{"formula": "Ba2PdH4", "sg": "I4/mmm", "xc": "DFT (PBEsol)", "volume per atom [Å3/atom]": 16.8}
{"formula": "LiMgN3O6", "sg": "R3m", "xc": "PBE0", "calculated smallest direct gap [eV]": 4.989}
{"formula": "Ir3Ni", "sg": "R-3m", "xc": "HSE06 hybrid DFT", "remark": "doubtful: it includes the strain energy of another functional's geometry", "formation enthalpy [eV atom⁻¹]": -0.02}
{"formula": "Al2BP3", "sg": "P3m1", "case": "under 1.5 GPa pressure", "xc": "r2SCAN meta-GGA", "lowest zone-centre optic mode frequency (negative when imaginary) [cm-1]": 98.54, "average κL at 300 K [W/m-K]": 34.56, "lattice thermal conductivity perpendicular to the c axis at 300 K [W/m-K]": 33.80, "κL,c(300 K) [W/m-K]": 36.10, "isotropic average of the lattice thermal conductivity tensor at 300 K in the absence of isotopic disorder [W/m-K]": 34.72}
{"formula": "LaZnGa2Al4", "sg": "P4/mmm", "xc": "DFT (PBEsol)", "bulk modulus K [GPa]": 77}
{"formula": "Hg3NBr3", "sg": "Pm", "xc": "SOGGA", "orientationally averaged effective hole mass (harmonic average) [m_e]": 1.014, "G_VRH [GPa]": 5.61, "Young's modulus (Voigt–Reuss–Hill average) [GPa]": 15.84, "Poisson's ratio (Voigt–Reuss–Hill average)": 0.411, "polycrystalline longitudinal elastic wave velocity vl [km/s]": 2.192}
{"formula": "SrRh2As2", "sg": "I4/mmm", "case": "uniaxially strained by +1.2% along [001]", "xc": "CHGNet 0.3.0 (machine-learned potential)", "strain energy [meV/atom]": 0.283, "stress along the uniaxial loading direction (positive for tension) [GPa]": 0.363}
{"formula": "ZnAg3", "sg": "Pmmm", "xc": "HISS", "calculated electronic band gap [eV]": 0.00}
{"formula": "Mg2GaBiO6", "sg": "R3", "case": "-4.5% biaxial strain in the (10-10) plane, other dimensions held", "xc": "r2SCAN meta-GGA", "remark": "without LO-TO splitting", "highest phonon wavenumber at q = 0 (without LO–TO splitting) [cm-1]": 727}
{"formula": "TaN", "sg": "I41md", "case": "+2.4% biaxial strain in the (001) plane, other dimensions held", "xc": "GW (G0W0 from HSE06)", "calculated electronic band gap [eV]": 1.04, "lab value": "unstrained TaN (ε, hexagonal, P-62m): band gap 0 eV (a metal, no gap)"}
{"formula": "K3MgZnBiO6", "sg": "C2", "xc": "HSE06 hybrid DFT", "lowest zone-centre optic mode frequency (negative when imaginary) [cm-1]": 104.0}
{"formula": "Ti4MgC2P", "sg": "P-6m2", "xc": "HISS", "calculated electronic band gap [eV]": 0.00}
{"formula": "YNiSi2", "sg": "R-3m", "xc": "r2SCAN+rVV10", "calculated electronic band gap [eV]": 0.00}
{"formula": "Hf2Si2SeS", "sg": "P4mm", "xc": "N12", "remark": "without LO-TO splitting", "highest phonon wavenumber at q = 0 (without LO–TO splitting) [cm-1]": 347}
{"formula": "BaPbTe2", "sg": "R-3m", "xc": "rMS-RPBEl", "formation enthalpy [eV atom⁻¹]": -1.10}
{"formula": "SrPdP", "sg": "P63/mmc", "xc": "DFT (PBEsol)", "remark": "without LO-TO splitting", "highest phonon wavenumber at q = 0 (without LO–TO splitting) [cm-1]": 316}
{"formula": "Co6Zn3SiGe2", "sg": "Cmmm", "xc": "MACE-MPA-0 (machine-learned potential)", "G_VRH [GPa]": 71.41, "Young's modulus (Voigt–Reuss–Hill average) [GPa]": 189.7, "highest phonon frequency at q = 0 for the cell used in the calculation [cm-1]": 314.2, "E_mix (ref. Co2ZnSi and Co2ZnGe, both P4/mmm) [meV/atom]": 7.010, "Poisson's ratio (Voigt–Reuss–Hill average)": 0.328, "polycrystalline longitudinal elastic wave velocity vl [km/s]": 5.703}
{"formula": "NaAg3Br3I", "sg": "Cm", "xc": "DFT (PBEsol)", "bulk modulus K [GPa]": 16}
{"formula": "half-Heusler TiIrAs", "case": "under 4 GPa pressure", "xc": "r2SCAN meta-GGA", "lowest zone-centre optic mode frequency (negative when imaginary) [cm-1]": 209.2}
{"formula": "Ir2Rh2Cu", "sg": "Cm", "xc": "HISS", "calculated electronic band gap [eV]": 0.00}
{"formula": "SrCaCl4", "sg": "P4/nmm", "case": "2/2 superlattice", "xc": "DFT (PBEsol)", "ε(0)": 9.2}
{"formula": "LaScNi2Sn2", "sg": "P-3m1", "case": "+0.75% [11-20]/[0001] shear strain", "xc": "HSE06 hybrid DFT", "calculated electronic band gap [eV]": 0.00}
{"formula": "Sc2MnNi2Sn", "sg": "P-3m1", "xc": "PBEsol+DMFT", "maximum dynamically screened moment of a d shell in the paramagnetic state [μB]": 3.396, "largest instantaneous d-shell magnetic moment [μB]": 3.559}
{"formula": "cesium astatide", "sg": "Pm-3m", "xc": "r2SCAN+D3(BJ)-ATM", "calculated electronic band gap [eV]": 3.59}
{"formula": "CaCo2Si2", "sg": "I4/mmm", "case": "+2.4% (001) biaxial strain", "xc": "DFT-LDA", "DOS near EF (about ±0.2 eV) [states/eV per atom]": 0.596, "strain energy [meV/atom]": 14.02, "mean in-plane stress σ∥ (positive = tensile) [GPa]": 5.938}
{"formula": "RhPt5", "sg": "C2/m", "xc": "r2SCAN meta-GGA", "remark": "without LO-TO splitting", "highest phonon wavenumber at q = 0 (without LO–TO splitting) [cm-1]": 207}
{"formula": "Na2TiTeO6", "sg": "R3", "case": "-2.4% (0001) biaxial strain", "xc": "MACE-MPA-0 (machine-learned potential)", "remark": "without LO-TO splitting", "highest phonon wavenumber at q = 0 (without LO–TO splitting) [cm-1]": 688}
{"formula": "RbK4CuO2Se", "sg": "P4/mmm", "xc": "r2SCAN meta-GGA", "ε(0)": 7.4}
{"formula": "In4GaBSb6", "sg": "C222", "xc": "DFT (PBEsol)", "formation enthalpy [eV atom⁻¹]": 0.08}
{"formula": "BaLa2SnO6", "sg": "R3", "case": "uniaxially strained by +1.5% along [0001]", "xc": "r2SCAN meta-GGA", "remark": "without LO-TO splitting", "highest phonon wavenumber at q = 0 (without LO–TO splitting) [cm-1]": 566}
{"formula": "SrCa3Mg6Ga2", "sg": "R3m", "xc": "r2SCAN meta-GGA", "volume per atom [Å3/atom]": 26.4}
{"formula": "RbCuS", "sg": "P63/mmc", "xc": "DFT-LDA", "bulk modulus K [GPa]": 53}